Calculated properties

Fe6GaTe6 (Fmmm)
functional: DFT (r2SCAN)
remark: the magnetic order is undecided
maximum magnetic moment on an individual atom: 3.12 μB
μ_0M_s: 0.00 T
absolute DOS spin polarization at EF: 0.00 %
energy by which FM order is favored over the best competing order: -136 meV per magnetic atom

4H-GaAs (P63mc)
functional: r2SCAN+rVV10
shear modulus: 48 GPa
elastic modulus (E): 118 GPa
observed: GaAs (F-43m): Young's modulus = 119 GPa (single crystal); GaAs (phase not stated): shear modulus = 46.6 GPa (isotropic average)